Simulation summary

DFT (r2SCAN) run on α-quartz SiO2 in P3221, vacancy of O, net spin 0 μB at charge +2 and 1 μB at charge +1 (remark: one charge is never the lowest (negative U); one vibration describes it poorly; such values missed their lab check) finished: electron–phonon coupling strength (Huang–Rhys factor) in charge state +2, from the geometry of charge state +1 = 62, ħω_eff, charge state q = +2, along the +2/+1 configuration coordinate = 31 meV, electron–phonon coupling strength (Huang–Rhys factor) in charge state +1, from the geometry of charge state +2 = 56, ħω_eff, charge state q = +1, along the +2/+1 configuration coordinate = 45 meV